Computed values

RPBE ΔSCF on r2SCAN+rVV10 geometries gives a C atom (in C4H10O3P; bonded to 2 H and 2 C; one of 2 alike) of reacted BuPO3H2 (split into C4H10O3P (on Ti) and H (on Ti)) on clean TiN(100) (adsorbed at an areal density of 0.56/nm²) (remark: its lab check passed, but had no case like this; other products may be lower; the hole is probably overscreened in this small cell; a charge-transfer final state, so the main line may lie higher) a C 1s core-level binding energy relative to E<sub>F</sub> (calibrated against one experimental peak) of 286.14 eV.
HSE06 ΔSCF on r2SCAN+rVV10 geometries predicts that a C atom (in C4H13N2OTi; bonded to 3 H and N; one of 4 alike) of the adsorbed product of the step O-Ti(NMe2)3* + H2O → O-Ti(NMe2)2(OH)* + HNMe2 (earlier: Ti(NMe2)4 binds at O-H and loses NMe2 as HNMe2) on hydroxylated hexagonal La<sub>2</sub>O<sub>3</sub>(0001) surface at a coverage of 10.0 OH nm⁻² (adsorbed at an areal density of 0.83/nm²) (remark: its lab check passed, but had no case like this; one of several forms of this termination; the surface is metastable, as it has a lower form; the product may have lower forms; a little less sure, as it converged slowly) has an E<sub>B</sub>(C 1s) (adsorbate-free surface E<sub>vac</sub> = 0, calibrated to one experimental line) of 289.46 eV.
r2SCAN ΔSCF on r2SCAN+rVV10 geometries gives a C atom (bonded to 2 H, N and C) of intact adsorbed HNEtMe on amorphous HfO2 with 6.7 OH per nm² (coverage 0.84 per nm²) (remark: its lab check passed, but had no case like this; one small patch, and a learned potential made the glass) an E<sub>B</sub>(C 1s) (adsorbate-free surface E<sub>vac</sub> = 0, calibrated to one experimental line) of 290.67 eV.
PBEsol ΔSCF on r2SCAN+rVV10 geometries predicts that a C atom (bonded to 3 H and C; one of 3 alike) of intact adsorbed tBuOH on Ir(111) with a quarter monolayer of O adsorbed at fcc hollows in a (2×2) pattern (adsorbed at an areal density of 0.98/nm²) (remark: its lab check passed, but had no case like this; the hole is probably overscreened in this small cell) has a C 1s core-level binding energy relative to E<sub>F</sub> (calibrated against one experimental peak) of 284.40 eV.
HSE06 ΔSCF on r2SCAN+rVV10 geometries gives a C atom (in C2H3O2; bonded to 2 O and C) of reacted acetic acid (split into C2H3O2 (on Zn) and H (on O)) on ZnO(10-10) (wurtzite), hydroxylated, with 3.0 terminal OH/nm², 3.0 bridging OH/nm² and 3.0 H<sub>2</sub>O/nm² (adsorbed at an areal density of 0.75/nm²) (remark: other products may be lower; less sure, as electrons probably drifted into a level that the hole pulls down) an E<sub>B</sub>(C 1s) (adsorbate-free surface E<sub>vac</sub> = 0, calibrated to one experimental line) of 293.58 eV.
r2SCAN ΔSCF on r2SCAN+rVV10 geometries gives a C atom (bonded to 3 H and Ga; one of 3 alike) of intact adsorbed GaMe3 on a-Si<sub>2</sub>N<sub>2</sub>O whose surface holds 1.7 NH<sub>2</sub>, 3.4 OH and 3.4 NH per nm² (adsorbed at an areal density of 0.85/nm²) (remark: its lab check passed, but had no case like this; one small patch, and a learned potential made the glass; the surface is metastable, as it has a lower form) an E<sub>B</sub>(C 1s) (adsorbate-free surface E<sub>vac</sub> = 0, calibrated to one experimental line) of 288.18 eV.
r2SCAN ΔSCF on r2SCAN+rVV10 geometries predicts that a C atom (bonded to 2 H, C and S) of intact adsorbed BuSH on bare (100)-oriented germanium surface with asymmetric dimers in a primitive (2×2) pattern (adsorbed at an areal density of 0.78/nm²) (remark: its lab check passed, but had no case like this; less sure, as electrons probably drifted into a level that the hole pulls down) has an E<sub>B</sub>(C 1s) (adsorbate-free surface E<sub>vac</sub> = 0, calibrated to one experimental line) of 290.37 eV.
RPBE ΔSCF on r2SCAN+rVV10 geometries gives a C atom (in C8H10O2Ru; bonded to 2 H, C and Ru; one of 2 alike) of the adsorbed product of the step Ru(dmbd)(CO)3 → Ru(dmbd)(CO)2* + CO* (dmbd = 2,3-dimethylbutadiene) on Pt(111) with a quarter monolayer of O adsorbed at fcc hollows in a (2×2) pattern (adsorbed at an areal density of 0.94/nm²) (remark: its lab check passed, but had no case like this; the program warned about the relaxation's electronic state; the product may have lower forms) a C 1s core-level binding energy relative to E<sub>F</sub> (calibrated against one experimental peak) of 283.83 eV.
PBEsol ΔSCF on r2SCAN+rVV10 geometries predicts that a C atom (bonded to 3 H and Si; one of 3 alike) of intact adsorbed SiMe3Cl on bare zinc-blende ZnS(110) (adsorbed at an areal density of 0.82/nm²) (remark: its lab check passed, but had no case like this) has an E<sub>B</sub>(C 1s) (adsorbate-free surface E<sub>vac</sub> = 0, calibrated to one experimental line) of 290.10 eV.
HSE06 ΔSCF on r2SCAN+rVV10 geometries gives a C atom (bonded to 3 H and C; one of 8 alike) of intact adsorbed Hf(NEt2)4 on amorphous SiO2 with 4.1 F per nm² (coverage 0.69 per nm²) (remark: its lab check passed, but had no case like this; one small patch, and a learned potential made the glass; the surface is metastable, as it has a lower form) an E<sub>B</sub>(C 1s) (adsorbate-free surface E<sub>vac</sub> = 0, calibrated to one experimental line) of 290.43 eV.
r2SCAN ΔSCF on r2SCAN+rVV10 geometries predicts that a C atom (bonded to 2 H and C, and to Cu of the surface; one of 2 alike) of intact adsorbed C2H4 on clean (100) surface of copper (adsorbed at an areal density of 0.99/nm²) has a C 1s core-level binding energy relative to E<sub>F</sub> (calibrated against one experimental peak) of 284.08 eV.
HSE06 ΔSCF on r2SCAN+rVV10 geometries predicts that a C atom (in C2H3O2; bonded to 2 O and C) of reacted acetic acid (split into C2H3O2 (on Si) and H (on N)) on amorphous Si3N4 with 4.3 F and 4.3 NH per nm² (coverage 0.86 per nm²) (remark: its lab check passed, but had no case like this; one small patch, and a learned potential made the glass; the surface is metastable, as it has a lower form; other products may be lower; less sure, as electrons probably drifted into a level that the hole pulls down) has an E<sub>B</sub>(C 1s) (adsorbate-free surface E<sub>vac</sub> = 0, calibrated to one experimental line) of 294.30 eV.
PBEsol ΔSCF on r2SCAN+rVV10 geometries predicts that a C atom (bonded to 3 H and C) of intact adsorbed Si(nPr)Cl3 on clean (110) surface of tungsten (adsorbed at an areal density of 0.88/nm²) (remark: its lab check passed, but had no case like this; at best metastable, as a reacted form is lower) has a C 1s core-level binding energy relative to E<sub>F</sub> (calibrated against one experimental peak) of 284.67 eV.
PBEsol ΔSCF on r2SCAN+rVV10 geometries gives a C atom (bonded to 3 H and C; one of 6 alike) of intact adsorbed W(NtBu)2(NMe2)2 on clean MgO(100) (adsorbed at an areal density of 0.57/nm²) (remark: its lab check passed, but had no case like this) an E<sub>B</sub>(C 1s) (adsorbate-free surface E<sub>vac</sub> = 0, calibrated to one experimental line) of 289.23 eV.
r2SCAN ΔSCF on r2SCAN+rVV10 geometries gives a C atom (in C9H17N2Zr; bonded to H, 2 C and Zr; one of 5 alike) of reacted ZrCp(NMe2)3 (split into C9H17N2Zr (on Si and Ti) and C2H6N (on Ti)) on bare C54-TiSi2(001) (coverage 0.64 per nm²) (remark: its lab check passed, but had no case like this; the thin slab distorts; the surface is metastable, as it has a lower form; other products may be lower; a charge-transfer final state, so the main line may lie higher) a C 1s core-level binding energy relative to E<sub>F</sub> (calibrated against one experimental peak) of 284.89 eV.
PBEsol ΔSCF on r2SCAN+rVV10 geometries predicts that a C atom (in a molecule with no bond to the surface; bonded to 3 H and C; one of 4 alike) of intact adsorbed SiH3(NiPr2) on non-crystalline Al<sub>2</sub>O<sub>3</sub> carrying 7.2 OH per nm² of surface (adsorbed at an areal density of 0.90/nm²) (remark: its lab check passed, but had no case like this; one small patch, and a learned potential made the glass; the surface is metastable, as it has a lower form) has an E<sub>B</sub>(C 1s) (adsorbate-free surface E<sub>vac</sub> = 0, calibrated to one experimental line) of 290.05 eV.
r2SCAN ΔSCF on r2SCAN+rVV10 geometries gives a C atom (bonded to 3 H and N; one of 8 alike) of intact adsorbed Hf(NMe2)4 on clean InP(110) (adsorbed at an areal density of 0.68/nm²) (remark: its lab check passed, but had no case like this) an E<sub>B</sub>(C 1s) (adsorbate-free surface E<sub>vac</sub> = 0, calibrated to one experimental line) of 290.40 eV.
HSE06 ΔSCF on r2SCAN+rVV10 geometries gives a C atom (in C8H19N2Ta; bonded to 2 H, N and C; C-N 1.47 Å, C-C 1.52 Å) of the adsorbed product of the step O-H* + O-Ta(NtBu)(NEt2)2* → (O)2Ta(NtBu)(NEt2)* + HNEt2 (earlier: Ta(NtBu)(NEt2)3 binds at O-H and loses NEt2 as HNEt2) on non-crystalline Ta<sub>2</sub>O<sub>5</sub> carrying 4.7 OH per nm² of surface (adsorbed at an areal density of 0.79/nm²) (remark: its lab check passed, but had no case like this; one small patch, and a learned potential made the glass; the surface is metastable, as it has a lower form; the product may have lower forms) an E<sub>B</sub>(C 1s) (adsorbate-free surface E<sub>vac</sub> = 0, calibrated to one experimental line) of 290.10 eV.
r2SCAN ΔSCF on r2SCAN+rVV10 geometries predicts that a C atom (in C2H6Ga; bonded to 3 H and Ga; one of 2 alike) of the adsorbed product of the step GaMe3 → GaMe2* + Me* on clean (0001) surface of cobalt (adsorbed at an areal density of 1.19/nm²) (remark: its lab check passed, but had no case like this; the product may have lower forms) has a C 1s core-level binding energy relative to E<sub>F</sub> (calibrated against one experimental peak) of 283.17 eV.
HSE06 ΔSCF on r2SCAN+rVV10 geometries predicts that a C atom (in C6H16HfN2; bonded to 3 H and C; one of 2 alike) of the adsorbed product of the step O-H* + O-Hf(NEtMe)3* → (O)2Hf(NEtMe)2* + HNEtMe (earlier: Hf(NEtMe)4 binds at O-H and loses NEtMe as HNEtMe) on OH-terminated m-ZrO<sub>2</sub>(-111) (4.5 bridging OH nm⁻²) (adsorbed at an areal density of 0.75/nm²) (remark: its lab check passed, but had no case like this; the product may have lower forms) has an E<sub>B</sub>(C 1s) (adsorbate-free surface E<sub>vac</sub> = 0, calibrated to one experimental line) of 289.52 eV.
r2SCAN ΔSCF on r2SCAN+rVV10 geometries gives a C atom (in C7H12NOZr; bonded to H, 2 C and Zr; one of 5 alike) of the adsorbed product of the step O-Zr(C5H5)(NMe2)2* + H2O → O-Zr(C5H5)(NMe2)(OH)* + HNMe2 (earlier: ZrCp(NMe2)3 binds at O-H and loses NMe2 as HNMe2) on non-crystalline InGaZnO<sub>4</sub> carrying 6.9 OH per nm² of surface (adsorbed at an areal density of 0.86/nm²) (remark: its lab check passed, but had no case like this; one small patch, and a learned potential made the glass; the surface is metastable, as it has a lower form; the product may have lower forms) an E<sub>B</sub>(C 1s) (adsorbate-free surface E<sub>vac</sub> = 0, calibrated to one experimental line) of 289.15 eV.
r2SCAN ΔSCF on r2SCAN+rVV10 geometries predicts that a C atom (bonded to H, 2 C and Hf; one of 5 alike) of intact adsorbed HfCp(NMe2)3 on clean Cu<sub>2</sub>O(111) (adsorbed at an areal density of 0.81/nm²) (remark: its lab check passed, but had no case like this; another termination may be more stable; the surface is metastable, as it has a lower form; partly dissociated, with a bond stretched by over 18%; less sure, as electrons probably drifted into a level that the hole pulls down) has an E<sub>B</sub>(C 1s) (adsorbate-free surface E<sub>vac</sub> = 0, calibrated to one experimental line) of 290.20 eV.
RPBE ΔSCF on r2SCAN+rVV10 geometries gives a C atom (bonded to O and 2 C, and to Ta of the surface) of intact adsorbed acetone on bare cubic TaN(100), distorted (coverage 0.65 per nm²) (remark: its lab check passed, but had no case like this; the thin slab distorts; the surface is metastable, as it has a lower form; the slab is probably too thin, so it may be 0.4 eV off) a C 1s core-level binding energy relative to E<sub>F</sub> (calibrated against one experimental peak) of 285.01 eV.
HSE06 ΔSCF on r2SCAN+rVV10 geometries predicts that a C atom (bonded to H and 2 C; C-C 1.39 Å) of intact adsorbed aniline on F-covered AlN(0001) (3 F per 4 topmost Al) (adsorbed at an areal density of 1.00/nm²) (remark: its lab check passed, but had no case like this; the slab has an unscreened polarization field; the slab's own field lowers the top's lines by roughly 0.55 eV against the substrate's; a bond of the surface opens) has an E<sub>B</sub>(C 1s) (adsorbate-free surface E<sub>vac</sub> = 0, calibrated to one experimental line) of 290.91 eV.
HSE06 ΔSCF on r2SCAN+rVV10 geometries gives a C atom (in C4H10AlO; bonded to 3 H and Al) of reacted AlMe2(OiPr) (split into C4H10AlClO (with Cl from the slab, with no bond to the surface) and CH3 (on Ge)) on Cl-terminated Si<sub>0.5</sub>Ge<sub>0.5</sub>(100)-(2×1) (one Cl per dimer atom) (adsorbed at an areal density of 0.82/nm²) (remark: its lab check passed, but had no case like this; one random arrangement of the alloy; other products may be lower) an E<sub>B</sub>(C 1s) (adsorbate-free surface E<sub>vac</sub> = 0, calibrated to one experimental line) of 289.15 eV.
HSE06 ΔSCF on r2SCAN+rVV10 geometries predicts that a C atom (in C5HF6O2, which has no bond to the surface; bonded to H and 2 C) of reacted hexafluoroacetylacetone (enol) (split into C5HF6O2 (with no bond to the surface) and H (on N)) on (0001) face of GaN with three quarters of its outermost gallium atoms bound to NH<sub>2</sub> and the remainder to NH<sub>3</sub> (adsorbed at an areal density of 0.95/nm²) (remark: its lab check passed, but had no case like this; the slab has an unscreened polarization field; the slab's own field lowers the top's lines by roughly 0.2 eV against the substrate's; other products may be lower) has an E<sub>B</sub>(C 1s) (adsorbate-free surface E<sub>vac</sub> = 0, calibrated to one experimental line) of 288.36 eV.
HSE06 ΔSCF on r2SCAN+rVV10 geometries predicts that a C atom (in C2H5; bonded to 3 H and C) of the adsorbed product of the step ZnEt2 → ZnEt* + Et* on clean InAs(110) (adsorbed at an areal density of 0.64/nm²) (remark: its lab check passed, but had no case like this; the product may have lower forms) has an E<sub>B</sub>(C 1s) (adsorbate-free surface E<sub>vac</sub> = 0, calibrated to one experimental line) of 289.04 eV.
PBEsol ΔSCF on r2SCAN+rVV10 geometries predicts that a C atom (in C2H5; bonded to 2 H and C, and to Ga of the surface) of reacted GaEt3 (split into C4H10Ga (on As) and C2H5 (on Ga)) on clean GaAs(110) (adsorbed at an areal density of 0.74/nm²) (remark: its lab check passed, but had no case like this; other products may be lower) has an E<sub>B</sub>(C 1s) (adsorbate-free surface E<sub>vac</sub> = 0, calibrated to one experimental line) of 288.21 eV.
r2SCAN ΔSCF on r2SCAN+rVV10 geometries predicts that a C atom (in CO; bonded to O, and to 3 Pd of the surface) of reacted Mo(CO)6 (split into C5MoO5 (on Pd) and CO (on Pd)) on clean (111) surface of palladium (adsorbed at an areal density of 0.95/nm²) (remark: its lab check passed, but had no case like this; other products may be lower) has a C 1s core-level binding energy relative to E<sub>F</sub> (calibrated against one experimental peak) of 285.60 eV.
HSE06 ΔSCF on r2SCAN+rVV10 geometries predicts that a C atom (in CH3; bonded to 3 H, and to Si of the surface) of reacted CH2 (turned into CH3 (with H from the slab, on Si)) on H-capped Si(111) with H bonded 1:1 to the top-layer Si atoms (adsorbed at an areal density of 0.87/nm²) (remark: other products may be lower) has an E<sub>B</sub>(C 1s) (adsorbate-free surface E<sub>vac</sub> = 0, calibrated to one experimental line) of 288.75 eV.
r2SCAN ΔSCF on r2SCAN+rVV10 geometries predicts that a C atom (bonded to H and 2 C, and to Ni of the surface) of intact adsorbed CpH on bare (010) surface of NiSi (space group Pnma, b < a and b < c) (adsorbed at an areal density of 0.89/nm²) (remark: its lab check passed, but had no case like this; the thin slab distorts; the surface is metastable, as it has a lower form) has a C 1s core-level binding energy relative to E<sub>F</sub> (calibrated against one experimental peak) of 284.27 eV.
PBEsol ΔSCF on r2SCAN+rVV10 geometries gives a C atom (in CH3; bonded to 3 H, and to Al of the surface) of the adsorbed product of the step AlMe3 → AlMe2* + Me* on clean (111) surface of aluminum (adsorbed at an areal density of 0.91/nm²) (remark: its lab check passed, but had no case like this; the product may have lower forms) a C 1s core-level binding energy relative to E<sub>F</sub> (calibrated against one experimental peak) of 283.22 eV.